We ran LAK on r²SCAN geometries on a Ga atom (with a share of the trapped electrons; neighbours O at 1.92, 1.96 and 1.97 Å; nearest metal Zn at 2.46 Å; 2.87 Å from the defect) at an O vacancy holding one H (charge -1; as H on metal; the missing O was bonded to 1 In, 2 Ga and 1 Zn; nearest metals Zn at 1.8 Å, Ga at 2.2 Å, Ga at 2.4 Å, In at 2.5 Å and Ga at 2.9 Å) in amorphous InGaZnO4 (remark: such values missed their lab check; a learned potential made the glass; it may ionize in a larger cell; metals trap two of the electrons, and in HSE06 such forms are almost never as stable as charge +1; includes a lasting rearrangement of the glass) and found that its quadrupole coupling C_Q of ⁷¹Ga is -26.7 MHz and its field-gradient asymmetry η is 0.70.